Simulation summary

When IBr₂ (No. 2) is calculated with r²SCAN+rVV10, the average net Bader charge per I atom is 0.51 e and the average net Bader charge per Br atom is -0.26 e.

We ran r²SCAN+rVV10 on CaGeTe₂ (No. 6) and found that its average net Bader charge per Ca atom is 1.46 e, its average net Bader charge per Ge atom is 0.43 e and its average net Bader charge per Te atom is -0.94 e.

We ran r2SCAN meta-GGA on MnFe3 (Fm-3m) and found that its average net Bader charge per Mn atom is 0.28 e and its average net Bader charge per Fe atom is -0.09 e.

When Co₃Al₃Si (No. 166) is calculated with r2SCAN meta-GGA, the average net Bader charge per Co atom is -1.91 e, the average net Bader charge per Al atom is 1.97 e and the average net Bader charge per Si atom is -0.18 e.

We ran r2SCAN meta-GGA on Au2SiBi (R-3m) and found that its average net Bader charge per Au atom is -0.71 e, its average net Bader charge per Si atom is 0.75 e and its average net Bader charge per Bi atom is 0.67 e.

We ran r²SCAN+U on Rb₃PuCl₆ (No. 14) and found that its average net Bader charge per Rb atom is 0.88 e, its average net Bader charge per Pu atom is 2.07 e and its average net Bader charge per Cl atom is -0.78 e.

When HfTiPd (P4/nmm) is calculated with r2SCAN meta-GGA, the average net Bader charge per Ti atom is 0.83 e and the average net Bader charge per Pd atom is -1.51 e.

We ran r2SCAN meta-GGA on Sc₁₁Ir₄ (No. 225) and found that its average net Bader charge per Sc atom is 1.38 e and its average net Bader charge per Ir atom is -3.80 e.

When Ti₂Ni₂RhPtAl₂ (No. 115) is calculated with r2SCAN meta-GGA, the average net Bader charge per Ti atom is 1.50 e, the average net Bader charge per Ni atom is -0.83 e, the average net Bader charge per Rh atom is -2.27 e, the average net Bader charge per Pt atom is -2.55 e and the average net Bader charge per Al atom is 1.75 e.

We ran r²SCAN+U on Fe₁₀O₁₁ (No. 2) and found that its average net Bader charge per Fe atom is 1.52 e and its average net Bader charge per O atom is -1.38 e.

When NH₄CuPO₄·H₂O (No. 31) is calculated with r²SCAN+U+rVV10, the average net Bader charge per N atom is -1.22 e, the average net Bader charge per H atom is 0.55 e, the average net Bader charge per Cu atom is 1.34 e, the average net Bader charge per P atom is 3.86 e and the average net Bader charge per O atom is -1.46 e.

We ran r2SCAN meta-GGA on BaIr₂Si₂ (No. 14) and found that its average net Bader charge per Ba atom is 1.34 e, its average net Bader charge per Ir atom is -1.85 e and its average net Bader charge per Si atom is 1.18 e.